Simulation summary

Crystal, Space group, Case, Method, Remark, Result
α-quartz SiO2, P3221, Y on Si's site, r2SCAN, this charge state isn't settled, "Y–O nearest-neighbour bond length for charge +2 2.08 Å; Y displacement from the ideal lattice site, charge state +2 1.72 Å"
cubic SrTiO3, Pm-3m, Y on Sr's site, HSE06, -, "Y–O nearest-neighbour bond length for charge +1 2.30 Å; Y displacement from the ideal lattice site, charge state +1 0.27 Å"
anatase TiO2, I41/amd, Y on Ti's site, HSE06, this charge state isn't settled, "Y–O nearest-neighbour bond length for charge -1 2.12 Å; Y displacement from the ideal lattice site, charge state -1 0.00 Å"